Computed values

DFT-r2SCAN run on trigonal Y3MgAl2 intermetallic (P-3m1) finished: specific surface energy of the easiest face in its most favourable termination = 1.10 J m-2, work function Φ for the most stable facet and termination = 3.93 eV
r2SCAN+rVV10 run on Pd2CuAl4 (R-3m) finished: specific surface energy of the easiest face in its most favourable termination = 1.42 J m-2, work function Φ for the most stable facet and termination = 4.44 eV
DFT-r2SCAN run on Sc3S4 (I4/mmm) finished: specific surface energy of the easiest face in its most favourable termination = 0.52 J m-2, work function Φ for the most stable facet and termination = 3.70 eV
DFT-r2SCAN run on rock-salt scandium(III) nitride finished: specific surface energy of the easiest face in its most favourable termination = 1.36 J m-2
r2SCAN+rVV10 run on Y5SbTe4 (I4/mmm) finished: specific surface energy of the easiest face in its most favourable termination = 0.45 J m-2
DFT-r2SCAN run on rhombohedral Sr3Au2 intermetallic (R-3) finished: specific surface energy of the easiest face in its most favourable termination = 0.39 J m-2, work function Φ for the most stable facet and termination = 2.58 eV
DFT-r2SCAN run on Ba4Cu2Si21 (Ama2) finished: specific surface energy of the easiest face in its most favourable termination = 0.68 J m-2
r2SCAN+rVV10 run on hexagonal gadolinium zinc silicide GdZnSi (P-6m2) finished: specific surface energy of the easiest face in its most favourable termination = 1.43 J m-2, work function Φ for the most stable facet and termination = 3.88 eV
DFT-r2SCAN run on Zr5Sn3C (P63/mcm) finished: specific surface energy of the easiest face in its most favourable termination = 1.41 J m-2, work function Φ for the most stable facet and termination = 4.28 eV
DFT-r2SCAN run on monoclinic lanthanum nickel boride LaNi2B2 (C2/c) finished: specific surface energy of the easiest face in its most favourable termination = 0.87 J m-2
DFT-r2SCAN run on tetragonal zirconium selenide ZrSe (P4/nmm) finished: specific surface energy of the easiest face in its most favourable termination = 0.14 J m-2, work function Φ for the most stable facet and termination = 3.52 eV
DFT-r2SCAN run on tetragonal Y3As2Te (I4/mmm) finished: specific surface energy of the easiest face in its most favourable termination = 0.33 J m-2, work function Φ for the most stable facet and termination = 2.96 eV
DFT-r2SCAN run on ZrGaGe (Cmcm) finished: specific surface energy of the easiest face in its most favourable termination = 1.13 J m-2, work function Φ for the most stable facet and termination = 4.02 eV
r2SCAN+rVV10 run on La2Ni2Zn (Immm) finished: specific surface energy of the easiest face in its most favourable termination = 0.93 J m-2, work function Φ for the most stable facet and termination = 2.40 eV
DFT-r2SCAN run on monoclinic Y5Ni2 intermetallic (C2/c) finished: specific surface energy of the easiest face in its most favourable termination = 1.08 J m-2, work function Φ for the most stable facet and termination = 2.98 eV
DFT-r2SCAN run on hexagonal dihafnium sulfide (P63/mmc) finished: specific surface energy of the easiest face in its most favourable termination = 1.47 J m-2, work function Φ for the most stable facet and termination = 4.93 eV